Simulation summary

Task: estimate the r2SCAN meta-GGA result for an O atom (bonded to 1 In, 1 Ga and 2 Zn; 3.09 Å from the defect) at interstitial H (charge +1; as a hydroxyl; nearest metals Ga at 2.4 Å, Zn at 2.5 Å, Ga at 2.7 Å, Zn at 2.8 Å and In at 2.9 Å) in amorphous oxide with a metal composition of In:Ga:Zn = 1:1:2 (remark: such values missed their lab check; a learned potential made the glass).
Answer: ¹⁷O quadrupole coupling constant (C_Q) 3.01 MHz and η<sub>Q</sub> 0.55

Q: What does r2SCAN+rVV10 on rescaled r2SCAN geometries give for interstitial B (B<sub>i</sub>) diffusion in MoN (Pnma, orthorhombic) (at the energy minimum B displaces one N atom and sits on its lattice site) (remark: not checked against measurements)?
A: The E<sub>m</sub> (3D diffusion, without ZPE) is 2.14 eV and the migration energy E<sub>m</sub> for three-dimensional diffusion including r2SCAN ZPE is 2.10 eV.